r²SCAN+U run on Cu11V6O26 (P-1) (remark: without LO-TO splitting) finished: ω_max(Γ) = 959 1/cm
HSEsol run on CdBe4Te5 (I-4m2) (remark: without LO-TO splitting) finished: ω_max(Γ) = 530 1/cm
r²SCAN0 run on SrGa4O7 (C2/c) (remark: without LO-TO splitting) finished: ω_max(Γ) = 864 1/cm
DFT-r2SCAN run on BiZn2VO6 (Pnma) (remark: without LO-TO splitting) finished: ω_max(Γ) = 950 1/cm
DFT-HSE06 run on AgHg2AlS4 (I-42m) (remark: without LO-TO splitting) finished: ω_max(Γ) = 424 1/cm
DFT-HSE06 run on WSiO5 (C2/c) (remark: without LO-TO splitting) finished: ω_max(Γ) = 1127 1/cm
HSEsol run on GaAlSb2 (R3m) (remark: without LO-TO splitting) finished: ω_max(Γ) = 329 1/cm
r²SCANh run on LiBi3O6 (P21/c) (remark: without LO-TO splitting) finished: ω_max(Γ) = 584 1/cm